Computed values

Crystal; Case; Theory; Remark; Initial-state O 1s binding energy relative to the average for oxygen in the defect-free film [eV]; O 1s BE shift (initial state only, same atom, defective minus pristine) [eV]
amorphous InGaZnO4; "O atom (bonded to 2 In and 1 Ga; 3.07 Å from the defect) at an O vacancy (charge +2; the missing O was bonded to 2 In, 1 Ga and 1 Zn; nearest metals Zn at 2.5 Å, In at 2.5 Å, Ga at 2.7 Å, In at 2.8 Å and Zn at 3.1 Å)"; r2SCAN; "not checked against measurements; a learned potential made the glass; without the cell's charged background, about 0.2 eV higher per unit of positive charge; with the core hole its sign may differ"; 0.09; 0.19